Compound  Symmetry  Functional  Remark  ΔE_f [eV/atom]
ScPt2Si2  P4/nmm, no. 129  MS0  doubtful: it includes the strain energy of another functional's geometry  -0.96